Simulation summary

Within r²SCAN+SOC, the (110) surface plane of tetragonal Mg₅PdCu₄ intermetallic [P4/mmm, No. 123] (t_film = 4.4 Å) is found to have a density of states within about 0.2 eV of the Fermi level of 0.472 states/eV per atom.